- BiZn3Ca3P2H3 [R3]: PET-OMat-S (machine-learned potential) c44 31.70 GPa, Poisson's ratio (Hill) 0.241, aggregate compressional wave velocity V_P 4.397 km s⁻¹, shear sound speed (polycrystalline) 2.567 km s⁻¹, Debye temperature from elastic wave velocities 323.9 K